{"compound": "amorphous HfO2 surface with an OH density of 6.7 nm⁻²", "system": "HfCl4 adsorbed on a full inhibitor layer of butyl(dimethylamino)dimethylsilane (bound by SiMe2(nBu)(NMe2) + H* → SiC6H15* + C2H7N; 2.5 per nm²), A = 1.19 nm², P = 10 Pa", "method": "transition-state theory on r2SCAN+rVV10", "remark": "not checked against measurements; one patch of a glass that a learned potential made; with estimated vibrations", "log10 of the equilibrium fractional coverage of the molecular (non-dissociated) precursor state at 250 °C, ignoring its reactions": -8.9}
{"compound": "bare Ru(0001)", "system": "bis(diethylamino)silane adsorbed on a full inhibitor layer of butanethiol (bound by BuSH → C4H9S* + ½ H2; 5.7 per nm²), 1.57 nm² cell, gas at 10 Pa", "method": "transition-state theory on r2SCAN+rVV10", "remark": "not checked against measurements; with estimated vibrations", "log10 of the equilibrium fractional coverage of the molecular (non-dissociated) precursor state at 250 °C, ignoring its reactions": -9.9}